| compound | method | remark | harmonic free energy of adsorption at 10 Pa and 200 °C [eV] | harmonic free energy of adsorption at 10 Pa and 300 °C [eV] | harmonic free energy of adsorption at 10 Pa and 400 °C [eV] |
|---|---|---|---|---|---|
| HN(CH₃)₂/ScSi(010) (Sc/Si-terminated, axis convention c < a < b) | r2SCAN+rVV10//rev-vdW-DF2 | the same calculation in rev-vdW-DF2 missed its lab check on binding energies | -0.01 | 0.23 | 0.47 |